Computed values

RPBE//rev-vdW-DF2 gives the decomposition of surface-bound CHNH to surface-bound HCN and hydrogen adatom on Ru(0001) an E_TS − E_IS, with the adsorbed reactant as initial state of 1.27 eV.
r2SCAN+rVV10//rev-vdW-DF2 predicts that the reaction C2H2* → 2 CH* on N/Ti-terminated TiN(100) (remark: the same calculation in rev-vdW-DF2 missed its lab check) has an E_TS − E_IS, with the adsorbed reactant as initial state of 1.57 eV and a saddle-point energy with respect to the gaseous reactant of 0.70 eV.
rev-vdW-DF2 gives CCCHCH(O)O* dissociation into CHCC* and HCOO* on W(110) (remark: this method missed its lab check) an E_TS − E_IS, with the adsorbed reactant as initial state of 1.27 eV.
r2SCAN+rVV10//rev-vdW-DF2 gives the reaction Mo(N(CH3)2)2* → Mo(CH3NCH2)(N(CH3)2)* + H* on Si-terminated hexagonal MoSi2(10-11) (remark: the same calculation in rev-vdW-DF2 missed its lab check; the barrier may be too low, as DFT didn't follow the whole path) an E_TS − E_IS, with the adsorbed reactant as initial state of 0.85 eV.
RPBE//rev-vdW-DF2 gives CH3CH* → CH3* + CH* on the Si-terminated TiSi(210) surface (b < c < a) an E_TS − E_IS, with the adsorbed reactant as initial state of 1.65 eV.
RPBE//rev-vdW-DF2 predicts that splitting of chemisorbed CH3CO into adsorbed CH3C and an oxygen adatom on Al-terminated RuAl(100) has an E_TS − E_IS, with the adsorbed reactant as initial state of 0.89 eV.
optB88-vdW//rev-vdW-DF2 predicts that N2H4* → NH2NH* + H* on Ir(111) precovered with 13.6 F/nm² (1.03 nm² cell) (remark: the same calculation in rev-vdW-DF2 missed its lab check on clean surfaces' barriers) has an E_TS − E_IS, with the adsorbed reactant as initial state of 2.40 eV, a reverse reaction barrier with respect to separately adsorbed products of 1.18 eV and a difference in gas-referenced transition-state energy between the covered and clean surfaces (covered − clean) of -1.19 eV.
RPBE//rev-vdW-DF2 gives the surface reaction AlH(N(CH3)3)(ads) → Al(N(CH3)3)(ads) + H(ads) on Rh(111) an E_TS − E_IS, with the adsorbed reactant as initial state of 0.05 eV.
r2SCAN+rVV10//rev-vdW-DF2 predicts that the reaction Al(CH3CH(CH2)CH3)2(Cp)* → Al(CH3CH(CH2)CH3)2* + (Cp)* on Al/Sc-terminated Al3Sc(111) (remark: the same calculation in rev-vdW-DF2 missed its lab check) has an E_TS − E_IS, with the adsorbed reactant as initial state of 0.06 eV and a saddle-point energy with respect to the gaseous reactant of -1.53 eV.
r2SCAN+rVV10//rev-vdW-DF2 gives splitting of chemisorbed AlCl2 into adsorbed AlCl and a chlorine adatom on Al-terminated θ-CuAl2(001) (remark: the same calculation in rev-vdW-DF2 missed its lab check) an E_TS − E_IS, with the adsorbed reactant as initial state of 0.57 eV.
optB88-vdW//rev-vdW-DF2 predicts that SiH4* → SiH3* + H* on Mo(110) precovered with 8.0 O/nm² (1.12 nm² cell) (remark: the same calculation in rev-vdW-DF2 missed its lab check on clean surfaces' barriers; the layer rearranges into a higher form than its reference, and a lower one may exist; an adsorbed state may be short-lived; it may split as it lands; the top lies below the separated reactants or products) has an E_TS − E_IS, with the adsorbed reactant as initial state of 0.02 eV.
rev-vdW-DF2 predicts that CH2CCH(ads) → CHCCH(ads) + H(ads) on Si-terminated PtSi(011) (axes b < a < c) (remark: this method missed its lab check) has an E_TS − E_IS, with the adsorbed reactant as initial state of 1.04 eV.
RPBE//rev-vdW-DF2 gives SiCl2N(CH3)2* → SiClN(CH3)2* + Cl* on the Si/Ti-terminated C54-TiSi2(131) surface (lattice parameters a < b < c) (remark: a reactant or product has no intact minimum) an E_TS − E_IS, with the adsorbed reactant as initial state of 0.04 eV.
RPBE//rev-vdW-DF2 gives the reaction HCOOH* → HCO* + OH* on Ni(111) an E_TS − E_IS, with the adsorbed reactant as initial state of 1.10 eV and a saddle-point energy with respect to the gaseous reactant of 1.05 eV.
r2SCAN+rVV10//rev-vdW-DF2 gives splitting of molecularly adsorbed O2 into 2 O adatoms on Al/Co-terminated CoAl(110) (remark: the same calculation in rev-vdW-DF2 missed its lab check; it probably has a faster way to split; the slab's lower magnetic state isn't used) an E_TS − E_IS, with the adsorbed reactant as initial state of 0.09 eV and a saddle-point energy with respect to the gaseous reactant of -2.07 eV.
RPBE//rev-vdW-DF2 gives the decomposition of surface-bound CH2NH2 to surface-bound CHNH2 and hydrogen adatom on Cu(111) an E_TS − E_IS, with the adsorbed reactant as initial state of 0.99 eV.
r2SCAN+rVV10//rev-vdW-DF2 predicts that the reaction Co(NO)* → Co* + NO* on Co/Si-terminated CoSi(100) precovered with 15.4 Si per nm² (1.17 nm² cell) (remark: the same calculation in rev-vdW-DF2 missed its lab check on clean surfaces' barriers; the surface itself rearranges; the energy of spin polarization is rev-vdW-DF2's; the program warned about an electronic state; the layer rearranges into a higher form than its reference, and a lower one may exist; the slab's lower magnetic state isn't used) has an E_TS − E_IS, with the adsorbed reactant as initial state of 0.89 eV and a difference in gas-referenced transition-state energy between the covered and clean surfaces (covered − clean) of -1.20 eV.
rev-vdW-DF2 gives the SiBr* → Br* + Si* step on silicon-terminated Mo3Si(110) (remark: this method missed its lab check; the saddle is mainly another motion than the bond's breaking) an E_TS − E_IS, with the adsorbed reactant as initial state of 0.19 eV.
rev-vdW-DF2 gives the reaction Rh(CH2CHCH2)(CH2CHCH)* → Rh(CH2CHCH2)* + CH2CHCH* on Si-terminated MnP-type RhSi(011) (axes b < a < c) (remark: this method missed its lab check; the saddle has no imaginary mode on a rigid slab; the barrier may be too low, as DFT didn't follow the whole path) an E_TS − E_IS, with the adsorbed reactant as initial state of 0.55 eV.
optB88-vdW//rev-vdW-DF2 predicts that the reaction CNH2* → CNH* + H* on Ni/Si-terminated NiSi(111) (remark: the same calculation in rev-vdW-DF2 missed its lab check) has an E_TS − E_IS, with the adsorbed reactant as initial state of 0.80 eV.
optB88-vdW//rev-vdW-DF2 predicts that *Mo(NH3)Cl4 → *MoCl4 + *NH3 on β-Mo2N(001) (Mo/N-terminated) (remark: the same calculation in rev-vdW-DF2 missed its lab check; only an estimate, as no saddle converged) has an E_TS − E_IS, with the adsorbed reactant as initial state of 1.14 eV.
RPBE//rev-vdW-DF2 predicts that the splitting of adsorbed SiHN(C(CH3)(NCH3))(CH3) into surface-bound SiH and N,N'-dimethylacetamidinate fragments on the CsCl-type RuSi(110) face terminated by both ruthenium and silicon (Me-amd: N,N'-dimethylacetamidinate) has an E_TS − E_IS, with the adsorbed reactant as initial state of 0.66 eV.
RPBE//rev-vdW-DF2 predicts that the decomposition of surface-bound CH3C(CH2)NH2 to surface-bound CH3C(CH)NH2 and hydrogen adatom on Co(0001) has an E_TS − E_IS, with the adsorbed reactant as initial state of 0.49 eV and a saddle-point energy with respect to the gaseous reactant of 0.36 eV.
RPBE//rev-vdW-DF2 gives the reaction CH2NC* → CHNC* + H* on Si-terminated IrSi(011) (axes b < a < c) an E_TS − E_IS, with the adsorbed reactant as initial state of 1.16 eV.
RPBE//rev-vdW-DF2 gives the reaction Ta(CH3)3* → Ta(CH3)2* + CH3* on Al-terminated Al3Ta(110) (remark: the saddle has no imaginary mode on a rigid slab) an E_TS − E_IS, with the adsorbed reactant as initial state of 0.50 eV.
RPBE//rev-vdW-DF2 predicts that the reaction (CH3)3CNH* → (CH3)3CN* + H* on Si-terminated TaSi2(10-12) has an E_TS − E_IS, with the adsorbed reactant as initial state of 1.24 eV.
optB88-vdW//rev-vdW-DF2 gives the reaction CN* → C* + N* on Si-terminated tetragonal WSi2(112) (remark: the same calculation in rev-vdW-DF2 missed its lab check; a much lower path may exist) an E_TS − E_IS, with the adsorbed reactant as initial state of 2.12 eV.
rev-vdW-DF2 gives CH3CH(CH2)NCHCNCCH2* → CH3CH(CH2)NCHCNC* + CH2* on Ni-terminated δ-Ni2Si(100) (b < a < c) (remark: this method missed its lab check) an E_TS − E_IS, with the adsorbed reactant as initial state of 1.42 eV.
RPBE//rev-vdW-DF2 predicts that the reaction TaCl* → Ta* + Cl* on N-terminated ε-TaN(10-11) has an E_TS − E_IS, with the adsorbed reactant as initial state of 0.92 eV.
optB88-vdW//rev-vdW-DF2 predicts that CNH* → NH* + C* on Si-terminated Mo5Si3(110) (remark: the same calculation in rev-vdW-DF2 missed its lab check) has an E_TS − E_IS, with the adsorbed reactant as initial state of 1.42 eV.